r2SCAN meta-GGA predicts that tetragonal HgPb4SSe4 (space group I4/m) (remark: doubtful: the gap is so narrow that the bands may be inverted) has a conduction-band effective mass of 0.18 m_e.
WC predicts that LiLaTe2 (space group R-3m) has a conduction-band effective mass of 0.38 m_e.
r2SCAN meta-GGA predicts that epsilon-Bi2O3 (space group Pccn) ((001) biaxial strain, ε_∥ = -3.6%, ε_⊥ = 0) has a conduction-band effective mass of 0.51 m_e.
vdW-DF gives rhombohedral CdZn6Se7 (space group R3m) a conduction-band effective mass of 0.11 m_e.
HSE06+D3 gives Ga2TeS (space group R3m) (-1% uniaxial strain along [1-100]) a conduction-band effective mass of 0.20 m_e.
r2SCAN meta-GGA gives tetragonal ordered Mg0.25Hg0.25Zn0.5S (space group I-42m) a conduction-band effective mass of 0.21 m_e.
Measurements on unstrained KTaO3 (perovskite, Pm-3m) find an electron mass of 0.8 m_e (density-of-states, Seebeck coefficient). LMBJ predicts that cubic KTaO3 (biaxially strained by -2% in the (110) plane) has a conduction-band effective mass of 0.53 m_e.
mBJ predicts that SrBaO4 (space group C2/m) has a conduction-band effective mass of 0.70 m_e.
GGA-PBEsol gives orthorhombic Ta3N5 (space group Cmcm) (under +6.75% shear between [001] and [010]) a conduction-band effective mass of 0.43 m_e.
GGA-PBEsol gives triclinic LiBaYICl5 (space group P1) (constrained to the LiBaBiICl5 lattice) (remark: doubtful) a conduction-band effective mass of 1.83 m_e.
r2SCAN meta-GGA predicts that rhombohedral BeHgZn2Se4 (space group R3m) (+2% strain applied along the [0001] axis) has a conduction-band effective mass of 0.10 m_e.
mBJ gives monoclinic ordered Ga0.875Al0.125N (space group Cm) (pressurized to 4 GPa) a conduction-band effective mass of 0.26 m_e.
GGA-PBEsol gives tetragonal NaAgTlAlS4 (space group I-4) (constrained to the CuAgTlAlS4 lattice) a conduction-band effective mass of 0.26 m_e.
GGA-PBEsol predicts that orthorhombic Ba2CdO3 (space group Pnma) has a conduction-band effective mass of 0.36 m_e.
GGA-PBEsol gives rhombohedral SrCdS2O8 (space group R-3) a conduction-band effective mass of 0.57 m_e.
r2SCAN meta-GGA gives tetragonal ordered Hf0.75Zr0.25O2 (space group I-42m) (biaxially strained by +1% in the (001) plane) a conduction-band effective mass of 0.88 m_e.
SG4 gives orthorhombic Ca8Bi3PO2 (space group Amm2) a conduction-band effective mass of 0.22 m_e.
TPSS predicts that orthorhombic ordered Cs2AuP0.5Sb0.5 (space group Amm2) has a conduction-band effective mass of 0.48 m_e.
r2SCAN meta-GGA gives Ca4Mg2As2BiSb (space group Cm) a conduction-band effective mass of 0.33 m_e.
rVV10 gives Sn4H8N2S2 (space group C2/c) (-1% biaxial strain in the (001) plane) a conduction-band effective mass of 0.61 m_e.
DFT-LDA predicts that triclinic C26H18Se2 (space group P-1) (pressurized to 1 GPa) (remark: doubtful) has a conduction-band effective mass of 7.50 m_e.
SCAN gives K3GaP2 (space group C2/c) a conduction-band effective mass of 0.35 m_e.
DFT-LDA gives rhombohedral ordered Na0.5Li0.5PbCl3 (space group R3) (constrained to the NaLiSn2Cl6 lattice) a conduction-band effective mass of 1.33 m_e.
WC gives Na2ZnSiSe4 (space group I-42m) a conduction-band effective mass of 0.19 m_e.
r2SCAN meta-GGA gives tetragonal CaAc2O4 (space group I4/mmm) a conduction-band effective mass of 0.52 m_e.
r²SCAN+rVV10 gives rhombohedral Sr2SnI6 (space group R-3m) a conduction-band effective mass of 0.42 m_e.
AM05 predicts that La2Ti2O7 (space group P21) has a conduction-band effective mass of 1.41 m_e.
GGA-PBEsol predicts that YNi2TaO6 (space group R3) has a conduction-band effective mass of 3.05 m_e.
mBJ predicts that BaSrCl4 (space group P4/mmm) (+1.6% biaxial strain in the (110) plane) (remark: doubtful) has a conduction-band effective mass of 1.03 m_e.
mBEEF predicts that SrCaMgPAs (space group Cmc21) (+3.6% biaxial strain in the (100) plane) has a conduction-band effective mass of 0.44 m_e.
rSCAN gives tetragonal Pb2AgCuS2F2 (space group P-4m2) a conduction-band effective mass of 0.77 m_e.
r²SCAN+D3(BJ) gives triclinic C20H14N2 (space group P-1) (pressurized to 3 GPa) a conduction-band effective mass of 2.16 m_e.